Li4AgFeCl8 (space group No. 12) was studied in r2SCAN+U, where its net magnetization equals 0.00 μB per atom.

CaCd4O5 (space group I4/m) was studied in r2SCAN meta-GGA, where its net magnetization equals 0.00 μB per atom.

Rb3K5Be8O12 (space group R3) was studied in r2SCAN+rVV10, where its net magnetization equals 0.00 μB per atom.

Within r2SCAN+U, NiF3 (space group P21/c) is found to have a net magnetization of 0.25 μB per atom.

Within r2SCAN meta-GGA, NiPdP2S2 (space group No. 4) is found to have a net magnetization of 0.00 μB per atom.

H2O (space group No. 92) was studied in r2SCAN meta-GGA, where its net magnetization equals 0.00 μB per atom.

Within GGA-PBE, B1 KBr is found to have a net magnetization of 0.00 μB per atom.

Within r2SCAN meta-GGA, Ca2PtH5 (space group Cmmm) is found to have a net magnetization of 0.00 μB per atom.

CdI2-type HfTe2 was studied in r2SCAN+D4, where its net magnetization equals 0.00 μB per atom.

Within r2SCAN meta-GGA, LaNiAl (space group No. 189) is found to have a net magnetization of 0.00 μB per atom.

Within r2SCAN meta-GGA, Lu2Zn17 (space group No. 166) is found to have a net magnetization of 0.00 μB per atom.

Within GGA-PBEsol, ZnPd(CN)2 (space group No. 63) is found to have a net magnetization of 0.00 μB per atom.

Rh8Zn (space group No. 139) was studied in r2SCAN meta-GGA, where its net magnetization equals 0.44 μB per atom.

NpFeSi2 (space group No. 63) was studied in r2SCAN meta-GGA, where its net magnetization equals 0.00 μB per atom.

Y2InAs (space group No. 141) was studied in r2SCAN meta-GGA, where its net magnetization equals 0.00 μB per atom.

Within HSE06 hybrid DFT, chalcopyrite MgGeP2 is found to have a net magnetization of 0.00 μB per atom.

Ba3MnO5 (space group No. 140) was studied in r2SCAN+U, where its net magnetization equals 0.00 μB per atom.

Mo2O5 (space group No. 12) was studied in r2SCAN+U, where its net magnetization equals 0.00 μB per atom.

Within r2SCAN meta-GGA, RbScSiO4 (space group No. 148) is found to have a net magnetization of 0.00 μB per atom.

TlIrTeBr2 (space group No. 12) was studied in r2SCAN+rVV10, where its net magnetization equals 0.00 μB per atom.

Ba2CaReO6 (space group No. 225) was studied in GGA-PBE, where its net magnetization equals 0.00 μB per atom.

Within r2SCAN meta-GGA, GdY2H5 (space group No. 119) is found to have a net magnetization of 0.00 μB per atom.

Rb3Gd2O5 (space group No. 6) was studied in r2SCAN meta-GGA, where its net magnetization equals 0.00 μB per atom.

LaTiOsO6 (space group No. 216) was studied in r2SCAN meta-GGA, where its net magnetization equals 0.00 μB per atom.